Calculated properties

DFT-PBEsol run on Cr4Ir3Rh intermetallic [I4/mmm] (remark: doubtful: the cell and its end members may not have kept one structure) finished: mixing energy relative to CrRh and CrIr in the P4/mmm structure = -3.552 meV per atom